Crystal; Space group; System; Functional; Result
Lu₂CaO₄ (110) surface; P4₁22; -; r²SCAN; IP 4.99 eV
YTl₂Sb₄O₁₂Cl; P3̄1c; -; r2SCAN+rVV10; bulk modulus K 50 GPa
SnNbS3; P-1; -; r2SCAN+rVV10; total magnetic moment per atom 0.00 μ_B/atom
Ti₂NiO₆; P4₂/mnm; -; r²SCAN; "mass density 4.70 g/cm³; ΔE vs. competing phases 91 meV/atom; cohesive energy Ec 5.88 eV per atom"
Ti₅Li₁₁O₁₆ (110) surface; P1̄; on: anion; r²SCAN; E_ads(H) on an anion -2.79 eV
In₅TlMg₂Si₂As₂P₈; P4̄2₁m; -; r²SCAN; "mass density 4.37 g/cm³; ΔE vs. competing phases 31 meV/atom; cohesive energy Ec 3.36 eV per atom"
WBe₃N₄; Pmn2₁; -; r2SCAN+rVV10; volume per atom 8.8 Å3/atom
Ir₂CsP₂ (001) surface; I4/mmm; -; r2SCAN+rVV10; E_vac − EF 1.60 eV